SrCa₃Ni₁₃ (#160) | r2SCAN meta-GGA | magnetic moment per atom 0.3 Bohr magnetons per atom
Ca₃Al₂Hf₂SiO₁₂ (#142) | r2SCAN meta-GGA | magnetic moment per atom 0.0 Bohr magnetons per atom
Li₁₃InNb₁₄O₂₈ (#147) | r2SCAN meta-GGA | magnetic moment per atom 0.0 Bohr magnetons per atom
KGaSiTe4 (P4/nbm) | r²SCAN+rVV10 | magnetic moment per atom 0.0 Bohr magnetons per atom
La₄YON₄ (#12) | r²SCAN+rVV10 | magnetic moment per atom 0.0 Bohr magnetons per atom
AgIn3P2Te2 (P-4m2) | r²SCAN+rVV10 | magnetic moment per atom 0.0 Bohr magnetons per atom
YPdSb (#62) | r²SCAN+rVV10 | magnetic moment per atom 0.0 Bohr magnetons per atom
NaNi₂ScO₆ (#9) | r²SCAN+U+rVV10 | magnetic moment per atom 0.0 Bohr magnetons per atom
Tc₄GeAs₆Te (#6) | DFT-LDA | magnetic moment per atom 0.0 Bohr magnetons per atom
K₁₃Ag₂P₅ (#194) | r²SCAN+rVV10 | magnetic moment per atom 0.0 Bohr magnetons per atom
VSiO₃ (#15) | r²SCAN+U | magnetic moment per atom 0.0 Bohr magnetons per atom
CaNi₄₈Rh₁₅ (#187) | r2SCAN meta-GGA | magnetic moment per atom 0.8 Bohr magnetons per atom
RhZnAl (#107) | DFT (PBEsol) | magnetic moment per atom 0.0 Bohr magnetons per atom
NbVO₂F₆ (#38) | r²SCAN+rVV10 | magnetic moment per atom 0.0 Bohr magnetons per atom
gallia (Ga₂O₃) (#169) | r2SCAN meta-GGA | magnetic moment per atom 0.0 Bohr magnetons per atom
LuNi₃B₂ (#65) | r2SCAN meta-GGA | magnetic moment per atom 0.0 Bohr magnetons per atom
Sr3Ir8Ge7Si (Amm2) | r2SCAN meta-GGA | magnetic moment per atom 0.0 Bohr magnetons per atom
gallium orthophosphate (GaPO₄) (#13) | HSE06 hybrid DFT | magnetic moment per atom 0.0 Bohr magnetons per atom
Ag2SbAsO6 (Imma) | r2SCAN meta-GGA | magnetic moment per atom 0.0 Bohr magnetons per atom
Na₂SiTe₃ (#132) | r2SCAN meta-GGA | magnetic moment per atom 0.0 Bohr magnetons per atom
CaCrO₃ (#62) | r²SCAN+U | magnetic moment per atom 0.0 Bohr magnetons per atom
Cu2GaAlO4 (P2/c) | HSE06 hybrid DFT | magnetic moment per atom 0.0 Bohr magnetons per atom
SrLaAsS (#160) | r²SCAN+rVV10 | magnetic moment per atom 0.0 Bohr magnetons per atom
YZrN₂ (#129) | r2SCAN meta-GGA | magnetic moment per atom 0.0 Bohr magnetons per atom